With hybrid DFT (HSE06), we obtain for K2TeO4 [Fd-3m, no. 227] a calculated Eg^dir of 4.68 eV.
With r2SCAN+rVV10, we obtain for NiMnO2 [R-3m] a calculated E_gap of 1.52 eV.
With DFT (r2SCAN), we obtain for La2Ni6Zn9Al2 [R-3m, no. 166] a volume per atom of 15.0 A^3/atom.
With rev-vdW-DF2, we obtain for AgCuCl4 [P21/c] a volume per atom of 21.6 A^3/atom.
Calculations on TlZnPO4 [P2_1, no. 4] with DFT (r2SCAN) yield an electronic part of the relative permittivity at the r²SCAN level of 3.28.
Calculations on WNiSi [Cmcm, no. 63] with DFT (r2SCAN) yield a B0 of 290 GPa.
With r2SCAN+U, we obtain for SrMnO4 [P2_1/c, no. 14] a volume per atom of 14.2 A^3/atom.
Calculations on KBeH3 [I4/mmm, no. 139] with DFT (r2SCAN) yield a formation energy from the elements of -0.28 eV atom⁻¹.
With r2SCAN+U, we obtain for BiNiO(BO3) [Pnma, no. 62] a calculated density of 7.23 g/cm^3 and an energy relative to competing phases of 35 meV atom⁻¹.
With HSEsol, we obtain for KAlS2 [I-42d, no. 122] a formation energy from the elements of -1.41 eV atom⁻¹.
Calculations on Cr5ReB3 [Ima2] with DFT (r2SCAN) yield a largest site-resolved magnetic moment of 1.00 μB, a spin polarization ratio at the Fermi energy (absolute value) of 1 % and an energy change from FM to the most stable non-FM ordering of -1.5 meV per magnetic atom.
With G₀W₀@r2SCAN, we obtain for BaGaSiH [P3m1, no. 156] (start: r²SCAN) a min. Eg^dir (G0W0, r2SCAN start) of 1.59 eV and an Eg,dir − Eg (G0W0 on r2SCAN) of 0.51 eV.
Calculations on BaMg3In [I4mm, no. 107] with DFT (r2SCAN) yield a magnetic moment of 0.00 Bohr magnetons per atom.
Calculations on NbI2Cl2 [Immm, no. 71] with r2SCAN+rVV10 yield a calculated density of 4.56 g/cm^3, an energy relative to competing phases of 94 meV atom⁻¹, a cohesive energy (E_coh) of 3.49 eV atom⁻¹ and a density of states at the Fermi level of 0.42 per eV per atom.
Calculations on Lu2Au2In [P42/mnm] with DFT (r2SCAN) yield a calculated density of 12.91 g/cm^3, an energy relative to competing phases of -14 meV atom⁻¹, a cohesive energy (E_coh) of 4.45 eV atom⁻¹ and a density of states at the Fermi level of 0.50 per eV per atom.
Calculations on Dion–Jacobson layered perovskite CsBa2Nb3O10 with DFT (PBE) yield a magnetic moment of 0.00 Bohr magnetons per atom.